At the r²SCAN level, Zn solute atom at the [001] symmetric tilt Σ5 (310) grain boundary in face-centred cubic Ir (solute on the Ir site 0.6 Å away from the interface plane, boundary area of 0.94 nm² per solute atom) (remark: this method missed its lab check) shows an impurity segregation energy with respect to the substitutional position in bulk Ir (negative = attractive) of 0.00 eV.